First-principles data

PET-OMat-S+D3(BJ) (machine-learned potential) gives Sn$_{3}$ZrHfS$_{5}$Se$_{5}$ (space group P3m1) an elastic constant C44 of 9.39 GPa, a highest zone-centre vibration of the computed cell of 327.6 cm⁻¹ and an energy of mixing from Zr2Sn3S5Se5 and Hf2Sn3S5Se5 in the P3m1 structure of 0.997 meV/atom.